Computed values

[DFT-HSE06] rhombohedral TiVO3 [R-3, #148], (10-11) facet, top layer O, then V, from the bulk band edges: electron affinity = 2.5 eV
[DFT-r2SCAN] BaNi2S4 [P21/m], (010) surface, ending in half a plane of NiS2 over BaNiS2, from the bulk band edges: electron affinity = 4.2 eV
[DFT-HSE06] rhombohedral SrGe7P12 [R-3, #148], (10-11) facet, top layer Sr, then Ge, from the bulk band edges: electron affinity = 2.4 eV
[DFT-HSE06] orthorhombic NbVO5 [Pnma, #62], (101) facet, top layer half a plane of O, then Nb, from the bulk band edges: electron affinity = 6.3 eV